DFT results

DFT-r2SCAN predicts that an O atom (bonded to 3 In and 1 Zn; 2.94 Å from the defect) at interstitial H (charge -1; as H on metal; nearest metals In at 1.8 Å, Zn at 2.4 Å, Zn at 2.5 Å, In at 2.8 Å and Zn at 3.0 Å) in a-InGaZnO (In:Ga:Zn = 2:1:3) (remark: not checked against measurements; a learned potential made the glass; usually not the lowest form at this charge; without the cell's charged background, about 0.2 eV higher per unit of positive charge; with the core hole its sign may differ) has an initial-state chemical shift of the O 1s binding energy from its mean in the defect-free film of 0.06 eV and an initial-state O 1s core-level binding energy shift relative to the same atom in the defect-free structure of 0.00 eV.

DFT-r2SCAN gives an O atom (of a hydroxyl; neighbours Ga at 1.93 Å (which has 5 O), In at 2.14 Å (6 O); H at 0.977 Å; 0.98 Å from the defect) at interstitial H (charge -1; as a hydroxyl; nearest metals In at 2.6 Å, Ga at 2.6 Å, In at 2.7 Å, Ga at 2.8 Å and In at 2.8 Å) in a-InGaZnO (In:Ga:Zn = 2:3:1) (remark: not checked against measurements; a learned potential made the glass; metals trap two of the electrons, and in HSE06 such forms are almost never as stable as charge +1; includes a lasting rearrangement of the glass; without the cell's charged background, about 0.2 eV higher per unit of positive charge; with the core hole its sign may differ) an initial-state chemical shift of the O 1s binding energy from its mean in the defect-free film of -0.25 eV and an initial-state O 1s core-level binding energy shift relative to the same atom in the defect-free structure of -0.47 eV.

DFT-r2SCAN predicts that an O atom (bonded to 4 In; 2.86 Å from the defect) at interstitial H (charge -1; as H on metal; nearest metals In at 1.8 Å, In at 2.1 Å, In at 2.8 Å, In at 2.9 Å and In at 3.5 Å) in amorphous indium-gallium oxide (3:1 In:Ga) (remark: not checked against measurements; a learned potential made the glass; usually not the lowest form at this charge; without the cell's charged background, about 0.2 eV higher per unit of positive charge; with the core hole its sign may differ) has an initial-state chemical shift of the O 1s binding energy from its mean in the defect-free film of 0.52 eV and an initial-state O 1s core-level binding energy shift relative to the same atom in the defect-free structure of 0.05 eV.

DFT-r2SCAN gives an O atom (bonded to 1 In and 3 Zn; 3.19 Å from the defect) at an O vacancy (charge +2; the missing O was bonded to 1 In and 3 Zn; nearest metals Zn at 2.3 Å, Zn at 2.3 Å, Zn at 2.5 Å, In at 2.5 Å and Zn at 3.1 Å) in amorphous indium-zinc oxide (1:3 In:Zn) (remark: not checked against measurements; a learned potential made the glass; includes a lasting rearrangement of the glass; without the cell's charged background, about 0.2 eV higher per unit of positive charge; with the core hole its sign may differ) an initial-state chemical shift of the O 1s binding energy from its mean in the defect-free film of 0.29 eV and an initial-state O 1s core-level binding energy shift relative to the same atom in the defect-free structure of 0.12 eV.

DFT-r2SCAN predicts that an O atom (bonded to 2 In and 1 Ga; 3.84 Å from the defect) at interstitial H (charge +1; as a hydroxyl; nearest metals Ga at 2.3 Å, In at 2.6 Å, In at 2.6 Å, Ga at 2.7 Å and Ga at 2.7 Å) in amorphous indium-gallium oxide (1:2 In:Ga) (remark: not checked against measurements; a learned potential made the glass; without the cell's charged background, about 0.2 eV higher per unit of positive charge; with the core hole its sign may differ) has an initial-state chemical shift of the O 1s binding energy from its mean in the defect-free film of -0.10 eV and an initial-state O 1s core-level binding energy shift relative to the same atom in the defect-free structure of 0.00 eV.

DFT-r2SCAN gives an O atom (bonded to 1 In and 3 Zn; 3.28 Å from the defect) at an O vacancy (charge +2; the missing O was bonded to 2 In and 2 Zn; nearest metals In at 2.1 Å, Zn at 2.2 Å, In at 2.6 Å, Zn at 2.8 Å and In at 3.4 Å) in a-InGaZnO (In:Ga:Zn = 5:1:3) (remark: not checked against measurements; a learned potential made the glass; without the cell's charged background, about 0.2 eV higher per unit of positive charge; with the core hole its sign may differ) an initial-state chemical shift of the O 1s binding energy from its mean in the defect-free film of -0.27 eV and an initial-state O 1s core-level binding energy shift relative to the same atom in the defect-free structure of -0.24 eV.

DFT-r2SCAN gives an O atom (bonded to 3 Ga; 1.81 Å from the defect) at an O vacancy (charge 0; the missing O was bonded to 3 Ga; nearest metals Ga at 1.5 Å, Ga at 1.5 Å, Ga at 2.0 Å, Ga at 3.2 Å and Zn at 3.3 Å) in amorphous gallium-zinc oxide (5:1 Ga:Zn) (remark: not checked against measurements; a learned potential made the glass; with the core hole its sign may differ) an initial-state chemical shift of the O 1s binding energy from its mean in the defect-free film of -0.47 eV and an initial-state O 1s core-level binding energy shift relative to the same atom in the defect-free structure of 0.14 eV.

DFT-r2SCAN predicts that an O atom (bonded to 1 In, 1 Ga and 2 Zn; 2.70 Å from the defect) at interstitial H (charge -1; as a hydroxyl; nearest metals Ga at 2.3 Å, Zn at 2.5 Å, In at 2.6 Å, In at 2.8 Å and Zn at 2.8 Å) in a-InGaZnO (In:Ga:Zn = 3:1:2) (remark: not checked against measurements; a learned potential made the glass; it may ionize in a larger cell; metals trap two of the electrons, and in HSE06 such forms are almost never as stable as charge +1; without the cell's charged background, about 0.2 eV higher per unit of positive charge; with the core hole its sign may differ) has an initial-state chemical shift of the O 1s binding energy from its mean in the defect-free film of 0.58 eV and an initial-state O 1s core-level binding energy shift relative to the same atom in the defect-free structure of -0.01 eV.